We ran r2SCAN meta-GGA on KBaVF6 [P3m1] and found that its highest spin magnetic moment among all atomic sites is 1.633 Bohr magnetons. We ran SevenNet-0 (machine-learned potential) on SiO₂ [C2/m] and found that its E_form is -2.59 eV per atom. In the lab, SiO2 (alpha quartz, P3121) shows a formation enthalpy of -910.94 kJ/mol.